DFT results

Q: What does DFT (PBE) give for the point defect Cu_i (q = 0) in monoclinic GeSi2N4 [No. 9] (28-atom supercell, referenced to the pure elements)?
A: The formation enthalpy is 7.12 eV.